- β-NaFeO2-type CdGeN<sub>2</sub>: HSE06 hybrid DFT theoretical direct gap E<sub>g</sub>^dir 2.31 eV
- Nb<sub>3</sub>SBr<sub>6</sub>Cl (space group P3m1, no. 156): HSE06 hybrid DFT theoretical direct gap E<sub>g</sub>^dir 1.61 eV
- Bi<sub>24</sub>Sb<sub>2</sub>O<sub>41</sub> (space group P222, no. 16), (011)-oriented surface: r2SCAN meta-GGA E<sub>vac</sub> − E<sub>VBM</sub> 5.1 eV
- BaNi<sub>2</sub>F<sub>6</sub> (space group P-31m, no. 162): r2SCAN meta-GGA shear modulus 23 GPa, modulus of elasticity in tension 63 GPa